Simulation summary

r²SCAN predicts that Li3Sc2PuSe6 (C2/m) has an effective electron mass at 3° to the a direction of 6.8 m_e, a conduction-band effective mass along b of 14 m_e and an electron effective mass along a direction 3° from the reciprocal axis c* of 36 m_e.
r²SCAN+rVV10 predicts that rhombohedral Tm₂GeI₂ (R-3m) has a conduction-band effective mass parallel to the ab plane of 0.24 m_e and a me* along c of 9.5 m_e.
r²SCAN+U gives monoclinic Li₂CoGeO₄ (Pc) an effective electron mass at 11° to the a direction of 0.47 m_e and an effective mass of electrons in the plane perpendicular to that direction of 0.49 m_e.
r²SCAN predicts that rhombohedral YIrH₆ (R-3m) has a conduction-band effective mass parallel to the ab plane of 0.64 m_e and a me* along c of 0.92 m_e.
r²SCAN+rVV10 gives monoclinic CaIrBr₆ (C2/m) a conduction-band effective mass along b of 2.3 m_e, an effective electron mass at 3° to the a direction of 5.0 m_e and an electron effective mass along a direction 3° from the reciprocal axis c* of 44 m_e.
r²SCAN gives monoclinic Y₂CuGe₂O₈ (Cm) an effective electron mass at 5° to the a direction of 14 m_e and a conduction-band effective mass along b of 21 m_e.
r²SCAN gives LiNbO3-type ZnSnO₃ (R3c) a conduction-band effective mass parallel to the ab plane of 0.23 m_e and a me* along c of 0.23 m_e.
r²SCAN+rVV10 predicts that monoclinic NaPbVO₄ (P2₁/m) has an electron effective mass along [101] of 1.5 m_e, an electron effective mass along a direction 7° from [10−1] of 2.9 m_e and a conduction-band effective mass along b of 3.5 m_e.
r²SCAN predicts that CuGeTeO6 (C2/c) has an electron effective mass along a direction 2° from [10−1] of 8.2 m_e, a conduction-band effective mass along b of 11 m_e and an electron effective mass at 30° from the normal to the bc plane of 17 m_e.
r²SCAN predicts that orthorhombic Na₄(AsO₄)(OH) (Pnma) has an electron effective mass along the a axis of 0.47 m_e, a me* along c of 0.48 m_e and a conduction-band effective mass along b of 0.49 m_e.
r²SCAN gives PdPt3S4 (P42/m) a conduction-band effective mass parallel to the ab plane of 0.57 m_e and a me* along c of 1.4 m_e.
r²SCAN+rVV10 gives orthorhombic K₂PdSe₂ (Immm) an electron effective mass along the a axis of 0.35 m_e, a conduction-band effective mass along b of 0.44 m_e and a me* along c of 19 m_e.
r²SCAN predicts that monoclinic KLiZrS₃ (P2₁/m) has a conduction-band effective mass along b of 0.42 m_e and an electron effective mass along the a axis of 2.7 m_e.
r²SCAN+rVV10 gives monoclinic CuMg₂Cl₆ (C2/m) a conduction-band effective mass along b of 2.3 m_e and an electron effective mass along the a axis of 2.5 m_e.
r²SCAN+rVV10 predicts that MnW2Se2S4 (Pc) has a conduction-band effective mass along b of 1.8 m_e, a me* along c of 5.7 m_e and an electron effective mass perpendicular to the bc plane of 30 m_e.
r²SCAN gives tetragonal NaCu₂CmF₈ (I422) a conduction-band effective mass parallel to the ab plane of 5.2 m_e and a me* along c of 1.8 m_e.